Computed values

Within r2SCAN, an O atom (bonded to 2 In and 1 Ga; to 1 In and 1 Ga without the defect; 3.40 Å from the defect) at an O vacancy holding one H (charge -1; as H on metal; the missing O was bonded to 2 In, 1 Ga and 1 Zn; nearest metals Zn at 1.7 Å, Ga at 1.7 Å, In at 2.0 Å, In at 2.3 Å and Zn at 3.2 Å) in amorphous phase of InGaZnO4 (3 K/ps quench) (remark: not checked against measurements; a learned potential made the glass; it may ionize in a larger cell; metals trap two of the electrons, and in HSE06 such forms are almost never as stable as charge +1; without the cell's charged background, about 0.2 eV higher per unit of positive charge; with the core hole its sign may differ) is found to have an O 1s binding energy shift without final-state effects, relative to the O average in the defect-free film of -0.23 eV and an initial-state O 1s core-level binding energy shift relative to the same atom in the defect-free structure of 0.42 eV.